[vdW-DF2] cubic Cd6ZrO8 in Fm-3m, cubic: polycrystalline longitudinal sound velocity = 4.751 km s⁻¹, aggregate shear-wave velocity V_S = 2.352 km s⁻¹, Debye temperature from elastic constants = 316.4 K
[HISS+SOC] rhombohedral Cu2Ni3Sn2 in R-3m, rhombohedral: calculated energy gap = 0.00 eV